formula, symmetry, system, functional, result
Ba1 S2 Sn1, P2₁/c, "neutral sulfur vacancy defect, site 4e at 0.42 0.66 0.11, S-rich", r2SCAN+rVV10, unrelaxed defect formation energy 3.13 eV; ΔM_tot 0.0 Bohr magnetons
Ba2 Ca1 Se4 Sn1, P2/m, "neutral selenium vacancy defect, site 2n at 0.27 0.5 0.25, Se-rich", r2SCAN+rVV10, unrelaxed defect formation energy 4.18 eV; ΔM_tot 0.0 Bohr magnetons
Cu1 F1 Se1 Sr1, P4/nmm, "neutral fluorine vacancy defect, F-rich", DFT-r2SCAN, unrelaxed defect formation energy 6.80 eV; ΔM_tot 1 Bohr magnetons
Mo3 S4, R-3, "neutral sulfur vacancy defect, site 6c at 0 0 0.22, S-rich", DFT-r2SCAN, unrelaxed defect formation energy 2.93 eV; ΔM_tot 0.0 Bohr magnetons
Al3 As4 In1, P-43m, "neutral aluminum vacancy defect, Al-rich", DFT-r2SCAN, unrelaxed defect formation energy 4.87 eV
tetragonal lead(II) titanate, -, "neutral lead vacancy defect, Pb-rich", DFT-r2SCAN, unrelaxed defect formation energy 5.17 eV; ΔM_tot 0.0 Bohr magnetons
monocalcium gallate (CaGa₂O₄), Pna2₁, "neutral gallium vacancy defect, site 4a at 0.09 0.69 0.67, Ga-rich", DFT-r2SCAN, unrelaxed defect formation energy 10.42 eV; ΔM_tot 1 Bohr magnetons
Ge1 Mo1 Zr1, Pnma, "neutral zirconium vacancy defect, Zr-rich", DFT-r2SCAN, unrelaxed defect formation energy 3.88 eV; ΔM_tot 0.0 Bohr magnetons